DFT results

TiNi15Sn4 (space group P4/mmm, #123)
functional: r²SCAN
number of electrons in occupied 5p states per Sn atom: 2.9
band center ε_5p − EF of occupied Sn states: -4.57 eV

Ba12Pd5Au (space group C2/m, #12)
functional: r²SCAN+rVV10
number of electrons in occupied 5p states per Ba atom: 6.0
band center ε_5p − EF of occupied Ba states: -14.35 eV
number of electrons in occupied 4d states per Pd atom: 9.7
band center ε_4d − EF of occupied Pd states: -3.03 eV
number of electrons in occupied 5d states per Au atom: 9.8
band center ε_5d − EF of occupied Au states: -5.02 eV

YAuIn (space group P63/mmc, #194)
functional: r²SCAN
number of electrons in occupied 4d states per Y atom: 2.2
band center ε_4d − EF of occupied Y states: -2.71 eV
number of electrons in occupied 5d states per Au atom: 9.6
band center ε_5d − EF of occupied Au states: -5.05 eV
number of electrons in occupied 5s states per In atom: 1.2
band center ε_5s − EF of occupied In states: -5.69 eV

Cu2PtGa (space group P21/m, #11)
functional: r²SCAN
number of electrons in occupied 4p states per Ga atom: 2.4
band center ε_4p − EF of occupied Ga states: -4.65 eV

Ba6Bi3O (space group Cmc21, #36)
functional: r²SCAN+rVV10
number of electrons in occupied 5p states per Ba atom: 5.9
band center ε_5p − EF of occupied Ba states: -14.56 eV
number of electrons in occupied 6s states per Bi atom: 1.8
band center ε_6s − EF of occupied Bi states: -10.43 eV
number of electrons in occupied 6p states per Bi atom: 4.8
band center ε_6p − EF of occupied Bi states: -1.92 eV

Tl3Ca2CeSe6 (space group C2/m, #12)
functional: r²SCAN+rVV10
number of electrons in occupied 4p states per Se atom: 4.7
band center ε_4p − EF of occupied Se states: -1.65 eV

Rb3Cu2HgF9 (space group C2, #5)
functional: r²SCAN+U
number of electrons in occupied 4p states per Rb atom: 6.0
centre of gravity of the occupied Rb 4p states with respect to the top of the valence band: -8.30 eV
number of electrons in occupied 3d states per Cu atom: 9.1
centre of gravity of the occupied Cu 3d states with respect to the top of the valence band: -3.03 eV
number of electrons in occupied 5d states per Hg atom: 9.9
centre of gravity of the occupied Hg 5d states with respect to the top of the valence band: -4.49 eV

CaPtSn4 (space group P21/m)
functional: r²SCAN
number of electrons in occupied 5d states per Pt atom: 9.0
band center ε_5d − EF of occupied Pt states: -4.01 eV
number of electrons in occupied 5s states per Sn atom: 1.6
band center ε_5s − EF of occupied Sn states: -7.33 eV
number of electrons in occupied 5p states per Sn atom: 2.7
band center ε_5p − EF of occupied Sn states: -3.45 eV